Calculated properties

With r2SCAN, with independent particles, we obtain for TbMn2Ge2 in I4/mmm an imaginary part of the film's refractive index at 365 nm of 2.54 and a film n at 365 nm of 2.94. With r2SCAN, with independent particles, we obtain for Ta3O8 in Pmma an imaginary part of the film's refractive index at 365 nm of 0.03 and a film n at 365 nm of 2.47. Calculations on Ac3Zn8 in Immm, No. 71 with r2SCAN, with independent particles yield an imaginary part of the film's refractive index at 365 nm of 2.66 and a film n at 365 nm of 2.10. With r2SCAN, with independent particles, we obtain for CrMnSb2 in P-3m1 an imaginary part of the film's refractive index at 365 nm of 2.34 and a film n at 365 nm of 2.52. Calculations on Fe2Co3Ga in P-3m1 with r2SCAN, with independent particles yield an imaginary part of the film's refractive index at 365 nm of 3.31 and a film n at 365 nm of 2.37. Calculations on BaV8O16 in P-1 with r2SCAN+U with the gap of HSE06, with independent particles yield an imaginary part of the film's refractive index at 365 nm of 0.15 and a film n at 365 nm of 2.29. Calculations on NaCa3RuO6 in R-3c with r2SCAN with the gap of HSE06, with independent particles yield an imaginary part of the film's refractive index at 365 nm of 0.41 and a film n at 365 nm of 2.18. With r2SCAN with the gap of HSE06, with independent particles, we obtain for In2Ta3Cl9 in C2/m, No. 12 an imaginary part of the film's refractive index at 365 nm of 0.84 and a film n at 365 nm of 2.70.